* (100)-oriented intermetallic Au₅Cu₄Ga₂ surface (C2/m, no. 12), 12.8 Å slab: DFT-PBEsol work function Φ 4.78 eV
* intermetallic Fe₁₃Co₃ (P4/mmm, no. 123): DFT (LDA) D(E) averaged from about 0.4 eV below to about 0.4 eV above E_F 0.964 states/eV per atom, spin polarization around the Fermi energy 5.28 %, maximum spin magnetic moment on a single atom 2.340 μB